At the PET-OMat-S (machine-learned potential) level, ScNiSn (space group F-43m, No. 216) (remark: without LO-TO splitting) shows a top optical phonon of 210 cm⁻¹. According to r²SCAN+D3(BJ), As<sub>9</sub>Se<sub>2</sub>S<sub>4</sub> (space group P-1, No. 2) (remark: doubtful: the cells may differ in a second way, such as a distortion that only some of them made, so their differences needn't come from the stated change) has a volume of 21.1 Å³ per atom. At the r2SCAN level, TiNi<sub>2</sub>Ga (space group P4/mmm, No. 123) shows a density of states within about 0.4 eV of the Fermi level of 0.719 states/eV per atom. According to r²SCAN+rVV10, the point defect Pd<sub>Cu</sub> in 3R-copper aluminum oxide (on 1 of 16 sublattice sites) (remark: doubtful: it includes the strain energy of another functional's geometry) has a substitution energy of 0.69 eV. At the HISS level, the (010) facet of strontium zirconium selenide (SrZrSe<sub>3</sub>) (space group Pnma, No. 62) (3.9 Å thin film) shows a calculated smallest direct gap of 2.848 eV. According to r2SCAN, YAuO2 (space group P63/mmc) has a lattice constant a of 3.555 Å, a lattice constant c of 12.07 Å, a density of 7.992 g/cm³, a mean distance to the nearest neighbour of 2.087 Å and a shortest distance between two atoms of 2.023 Å. According to HSE06, the Y<sub>2</sub>FeNiGe<sub>4</sub> (010) surface (space group Amm2, No. 38) (10.2 Å thin film) has a net moment of 0.39 μB per atom. According to HSE06, a (110) film of Ti5Ru3 (about 9 Å thick) has a density of states within about 0.2 eV of the Fermi level of 0.446 states/eV per atom. At the LDA level, the point defect Fe<sub>Co</sub> in cobalt distannide (CoSn<sub>2</sub>) (space group I4/mcm, No. 140) (on 1 of 8 sublattice sites) shows a density of states within about 0.4 eV of the Fermi level of 0.671 states/eV per atom. According to GFN1-xTB (tight binding), Ga<sub>8</sub>P<sub>2</sub>As<sub>4</sub>BiSb (space group I-42m, No. 121) has a shear modulus (Hill average) of 25.28 GPa, a Young's modulus (Hill average) of 65.77 GPa, a highest zone-centre vibration of the computed cell of 291.9 cm⁻¹, an energy of mixing from Ga4PAs2Sb and Ga4PAs2Bi in the P-4m2 structure of -2.167 meV/atom, a Poisson's ratio (Hill average) of 0.301 and a longitudinal speed of sound in a polycrystal of 4.189 km/s. According to PET-OMat-S (machine-learned potential), Au<sub>3</sub>TaS<sub>4</sub> (space group P-43m, No. 215) has a shear modulus (Hill average) of 22.96 GPa, a Young's modulus (Hill average) of 56.92 GPa, an elastic constant C11 of 70.30 GPa, an elastic constant C12 of 19.51 GPa, an elastic constant C44 of 21.46 GPa and a highest zone-centre vibration of the computed cell of 386.9 cm⁻¹. At the HSE06 level, the NaLaSe<sub>2</sub> (10-10) surface (space group R-3m, No. 166) (12.5 Å thin film) shows an electron affinity of 2.58 eV. According to r²SCAN+D3(BJ), the point defect P<sub>S</sub> (site 1 of 4) in ZrTeS<sub>4</sub> (space group Pmn2<sub>1</sub>, No. 31) (on 1 of 16 sublattice sites) has a substitution energy of 2.49 eV. At the r2SCAN level, tetragonal Pt<sub>3</sub>Al (space group P4/mbm, No. 127) shows a density of states within about 0.4 eV of the Fermi level of 0.518 states/eV per atom. At the HSE06 level, the neutral point defect S<sub>Se</sub> in SrGa<sub>2</sub>S<sub>2</sub>Se<sub>2</sub> (space group Cccm, No. 66) (supercell of 42 atoms) shows a calculated widest gap near the Fermi level of 3.291 eV and a calculated gap between filled and empty levels of 3.291 eV. At the PBEsol level, the neutral point defect Al<sub>i</sub> in YNi<sub>2</sub>Al<sub>2</sub> (space group I4/mmm, No. 139) (supercell of 30 atoms) shows a density of states within about 0.4 eV of the Fermi level of 0.652 states/eV per atom. At the r²SCAN+SOC level, Sr<sub>2</sub>Ir<sub>2</sub>GaSi (space group P4mm, No. 99) shows a density of states within about 0.4 eV of the Fermi level of 0.459 states/eV per atom. At the r2SCAN level, Li substituting for Pd in Pd6Cu2B (space group Fm-3m) (1 in 24) (remark: doubtful) shows a substitution energy of -0.37 eV. According to r²SCAN+SOC, the neutral point defect V<sub>Si</sub> (site 2 of 3) in Ca<sub>2</sub>Pt<sub>3</sub>NiSi<sub>4</sub> (space group P-4m2, No. 115) (supercell size: 30 atoms, reference: pure elements) (remark: doubtful: it includes the strain energy of another functional's geometry) has a defect formation energy of 1.34 eV. According to r²SCAN+SOC, YAlC (space group Cmcm, No. 63) (remark: doubtful: it includes the strain energy of another functional's geometry) has an energy of formation of -0.56 eV per atom. At the r²SCAN+D3(BJ) level, the point defect Hf<sub>Zr</sub> in ZrTiSe<sub>4</sub> (space group P2/m, No. 10) (on 1 of 4 sublattice sites) shows a density of states within about 0.4 eV of the Fermi level of 0.180 states/eV per atom. At the optB88-vdW level, a (001) film of Ir2NiGe4 (about 11 Å thick (on the ordered crystal's own axes), with Co for the outermost Ir) shows a density of states within about 0.2 eV of the Fermi level of 0.625 states/eV per atom. At the r2SCAN level, the Sr<sub>2</sub>CaMg<sub>3</sub> (110) surface (space group P4/mmm, No. 123) (8.6 Å thin film) shows a calculated band gap of 0.00 eV. At the r²SCAN+SOC level, the neutral point defect Va<sub>V</sub> (10-fold site) in TiV<sub>2</sub>WSi<sub>8</sub> (space group P2, No. 3) (supercell size: 36 atoms, reference: pure elements) shows a defect formation energy of 3.28 eV. According to PBEsol, the point defect As<sub>Ge</sub> (site 1 of 3) in Sn<sub>3</sub>Ge<sub>3</sub>Si<sub>10</sub> (space group Cm, No. 8) (on 1 of 6 sublattice sites) has a substitution energy of 0.22 eV. According to PBEsol, the Sr<sub>2</sub>Ag<sub>2</sub>NiO<sub>2</sub>Se<sub>2</sub> (100) surface (space group I4/mmm, No. 139) (4.0 Å thin film) has a net moment of 0.17 μB per atom. According to HSE06, SrAgCrTe<sub>3</sub> (space group P2<sub>1</sub>/m, No. 11) has a net moment of 0.50 μB per atom. At the r2SCAN level, La<sub>2</sub>Au<sub>3</sub>AgAl<sub>4</sub> (space group P-4m2, No. 115) shows a density of states within about 0.4 eV of the Fermi level of 0.501 states/eV per atom. According to HSE06, the (100) surface of InGa4As4Sb (space group Imm2) (8.3 Å film) has an ionization potential of 5.12 eV. At the HSE06 level, the (11-20) surface of Nb4SnC2P (space group P-6m2) (4.9 Å film) shows a work function of 3.86 eV. According to MACE-MPA-0 (machine-learned potential), CdInPSe (space group R3m, No. 160) has a lowest optical phonon at the zone centre (negative if imaginary) of 40.64 cm⁻¹. According to HSE06, the MgLa<sub>2</sub>Co<sub>2</sub> (010) surface (space group Immm, No. 71) (5.7 Å thin film) (remark: doubtful: it includes the strain energy of another functional's geometry) has a surface energy of 0.80 J/m².